Computed values

clean (100)-oriented TiN surface, reaction [C6H13S]* + Mo(CO)6 → [C6H13S]Mo(CO)5* + CO at a full inhibitor layer of hexanethiol (bound by HexSH → C6H13S* + ½ H2; 5.6 per nm²), less one molecule per cell,, surface cell area 1.78 nm² | optB88-vdW//r2SCAN+rVV10 (remark: not checked against measurements; other bonds change too) | reaction energy from the separated reactants to the adsorbed products 1.97 eV | ΔE, separated reactants → separated products 1.60 eV
a-HfO2 (6.7 OH/nm²), reaction O-H* + Hf(NMe2)4 → O-Hf(NMe2)3* + HNMe2 (Hf(NMe2)4 = tetrakis(dimethylamido)hafnium) at a full inhibitor layer of HCOOH (bound by HCOOH + OH* → CHO2* + H2O; 6.7 per nm²), less one molecule per cell,, surface cell area 1.19 nm² | ωB97M-V//r2SCAN+rVV10 (remark: not checked against measurements; one patch of a glass that a learned potential made; other bonds change too; the inhibitors move aside, over an unknown barrier) | reaction energy from the separated reactants to the adsorbed products -1.77 eV | ΔE, separated reactants → separated products -1.19 eV
clean Cu(110), reaction MoCl5 → MoCl4* + Cl* at a full inhibitor layer of (dimethylamino)trimethylsilane (bound by SiMe3(NMe2) → SiC5H14N* + ½ H2; 1.9 per nm²), surface cell area 1.08 nm² | rev-vdW-DF2//r2SCAN+rVV10 (remark: not checked against measurements; the inhibitors move aside, over an unknown barrier) | reaction energy from the separated reactants to the adsorbed products -2.94 eV
clean W(110), reaction HfI4 → HfI3* + I* at a full inhibitor layer of butanethiol (bound by BuSH → C4H9S* + ½ H2; 6.1 per nm²), less one molecule per cell,, surface cell area 1.48 nm² | r2SCAN+rVV10 (remark: not checked against measurements; the inhibitors move aside, over an unknown barrier; the reference layer relaxed to a lower form) | reaction energy from the separated reactants to the adsorbed products -0.02 eV
(2×1)-O/Mo(110) with 1/2 ML of O at 3-fold sites, reaction Ru(tmm)(CO)3 → RuC6H6O2* + CO* (Ru(tmm)(CO)3 = tricarbonyl(trimethylenemethane)ruthenium) at a full inhibitor layer of aniline (bound by aniline → C6H6N* + ½ H2; 3.9 per nm²), surface cell area 1.82 nm² | r2SCAN+rVV10 (remark: not checked against measurements; the inhibitors move aside, over an unknown barrier) | reaction energy from the separated reactants to the adsorbed products 1.63 eV
clean Ru(10-10), reaction MoO2Cl2 → MoO2Cl* + Cl* at a full inhibitor layer of aniline (bound by aniline → C6H6N* + ½ H2; 3.3 per nm²), surface cell area 0.92 nm² | rev-vdW-DF2//r2SCAN+rVV10 (remark: not checked against measurements; its electronic state is in doubt; r2SCAN+rVV10's magnetism here may be an artefact; the inhibitors move aside, over an unknown barrier) | reaction energy from the separated reactants to the adsorbed products -0.31 eV
α-cristobalite SiO2(101) surface with 4.9 Si-H groups per nm², reaction Si-H* + Mo(PhEt)2 → Si-Mo(PhEt)(PhEt·H)* (Mo(PhEt)2 = bis(ethylbenzene)molybdenum), surface cell area 1.63 nm² | optB88-vdW//r2SCAN+rVV10 (remark: not checked against measurements; the path runs on past a lower product) | reaction energy from the separated reactants to the adsorbed products 0.57 eV
non-crystalline Si3N4 with 4.3 surface NH2 and 4.3 surface NH per square nanometer, reaction N-H* + Ru(tmm)(CO)3 → N-Ru(CO)3(tmm·H)* (Ru(tmm)(CO)3 = tricarbonyl(trimethylenemethane)ruthenium) at a full inhibitor layer of phenol (bound by phenol → C6H5O* + H*; 1.7 per nm²), less one molecule per cell,, surface cell area 1.16 nm² | ωB97M-V//r2SCAN+rVV10 (remark: not checked against measurements; its edge-sharing tetrahedra may be unusually reactive; one patch of a glass that a learned potential made; the slab has a lower form) | reaction energy from the separated reactants to the adsorbed products -0.48 eV
amorphous MoO3 with 4.1 OH per nm² (a model of molybdenum's native oxide), carrying the product of O-H* + Mo(NtBu)2(NMe2)2 → O-Mo(NtBu)2(NMe2)* + HNMe2, reaction Mo(NtBu)2(NMe2)* + H2 → MoH(NtBu)(NHtBu)(NMe2)*, surface cell area 1.46 nm² | r2SCAN+rVV10 (remark: not checked against measurements; one patch of a glass that a learned potential made) | reaction energy from the separated reactants to the adsorbed products -0.44 eV
Ru(0001) surface covered by disordered RuO2 with 3.8 OH/nm² (Ru native-oxide model), reaction O-H* + HfCp(OMe)3 → O-Hf(OMe)3* + CpH (HfCp(OMe)3 = (cyclopentadienyl)trimethoxohafnium), surface cell area 1.57 nm² | r2SCAN+rVV10 (remark: not checked against measurements; one patch of a glass that a learned potential made) | reaction energy from the separated reactants to the adsorbed products -1.18 eV | E(separated products) − E(separated reactants), with the surface annealed -0.51 eV
OH/4H-SiC(0001) (one OH on every first-layer Si), reaction O-H* + HfCp(NMe2)3 → O-Hf(NMe2)3* + CpH (HfCp(NMe2)3 = (cyclopentadienyl)tris(dimethylamido)hafnium), surface cell area 0.98 nm² | optB88-vdW//r2SCAN+rVV10 (remark: not checked against measurements; on the hexagonally stacked one of this polytype's two terraces; other bonds change too) | ΔE, separated reactants → separated products -1.31 eV
Si0.5Ge0.5(100)-(2×1) with the dangling bond of each dimer atom saturated by one H, reaction Si-H* + Hf(NEtMe)4 → Si-Hf(NEtMe)3* + HNEtMe (Hf(NEtMe)4 = tetrakis(ethylmethylamido)hafnium), surface cell area 1.22 nm² | optB88-vdW//r2SCAN+rVV10 (remark: not checked against measurements; one random arrangement of the alloy) | reaction energy from the separated reactants to the adsorbed products -0.77 eV | ΔE, separated reactants → separated products -0.27 eV | E(separated products) − E(separated reactants), with the surface annealed -0.41 eV | ΔE_des (gaseous product) 0.50 eV
clean Co(0001), reaction Ru(EtCp)2 → C14H17Ru* + H* (by C-H scission; Ru(EtCp)2 = bis(ethylcyclopentadienyl)ruthenium) at a full inhibitor layer of trimethoxy(propyl)silane (bound by Si(nPr)(OMe)3 → SiC6H15O3* + ½ H2; 1.4 per nm²), less one molecule per cell,, surface cell area 1.47 nm² | rev-vdW-DF2//r2SCAN+rVV10 (remark: not checked against measurements) | reaction energy from the separated reactants to the adsorbed products -0.86 eV
(110) face of silicon in which every outermost atom carries one hydrogen atom, reaction Si-H* + GeCl4 → Si-Cl* + GeHCl3, surface cell area 1.25 nm² | HSE06-D3(BJ)//r2SCAN+rVV10 (remark: not checked against measurements) | reaction energy from the separated reactants to the adsorbed products -0.88 eV | ΔE, separated reactants → separated products -0.44 eV | ΔE_des (gaseous product) 0.44 eV